Simulation summary

geikielite (MgTiO3), Sn at the Ti position (SnTi), substituted fraction x = 1/8 by HSE06 -> energy of substitution 5.2 eV
In7NP6 (space group Cm), Si at the P position (SiP) (site 3 of 3), substituted fraction x = 1/12 by PET-OMat-S (machine-learned potential) -> energy of substitution 1.6 eV